When a Rh-on-Hf substitution in rock-salt HfC (1 out of 16) is calculated with r2SCAN meta-GGA, the near-Fermi-level density of states (DOS, window half-width ≈ 0.4 eV) is 0.215 states/eV per atom.